DFT results

Q: What does PBE+D3(BJ) give for a 2D sheet of Pt$_4$SSe$_7$ (space group Pm) (2 monolayers)?
A: The energy of cleavage is 0.69 J/m².

Q: What does LDA give for a sheet of Pb3Si2C3 (space group P3m1) (2 layers) (remark: doubtful)?
A: The energy of cleavage is 0.47 J/m².

Q: What does LDA give for a 2D sheet of germanium diiodide (GeI$_2$) (space group R$\bar{3}$m) (layer count 1)?
A: The energy of cleavage is 0.14 J/m².

Q: What does PBE+D3(BJ) give for a sheet of Ge2CO2 (space group I-4m2) (3 layers)?
A: The energy of cleavage is 0.38 J/m².

Task: estimate the PBE+D3(BJ) result for a 2D sheet of Sn$_5$ZnO$_6$ (space group Pmm2) (2 monolayers).
Answer: energy of cleavage 0.48 J/m²

Task: estimate the r²SCAN+rVV10 result for a 2D sheet of PbZnO$_2$ (space group P4mm) (2 monolayers).
Answer: energy of cleavage 0.41 J/m²

Q: What does PBE+D3(BJ) give for a 2D sheet of 3R-molybdenum diselenide (space group R3m) (layer count 1)?
A: The energy of cleavage is 0.55 J/m².

Task: estimate the rev-vdW-DF2 result for a 2D sheet of SnPb$_3$O$_4$ (space group I4mm) (2 monolayers).
Answer: energy of cleavage 0.36 J/m²

Q: What does LDA give for a sheet of 2H-WS2 (space group P63/mmc) (2 layers)?
A: The energy of cleavage is 0.30 J/m².

Task: estimate the rev-vdW-DF2 result for a 2D sheet of yttrium monochloride (YCl) (space group R$\bar{3}$m) (3 monolayers).
Answer: energy of cleavage 0.23 J/m²

Q: What does PET-OMAD-S+D3(BJ) (machine-learned potential) give for a 2D sheet of γ-gallium selenide (space group R3m) (2 monolayers)?
A: The energy of cleavage is 0.49 J/m².

Task: estimate the PBE+D3(BJ) result for a 2D sheet of HfZrSe$_2$Te$_2$ (space group Pm) (2 monolayers).
Answer: energy of cleavage 0.49 J/m²